HSEsol predicts that Li4RaSb2 in #166 ((0001) plane strained biaxially by -1%) has a lowest optical phonon at the zone centre (negative if imaginary) of 61.92 cm⁻¹.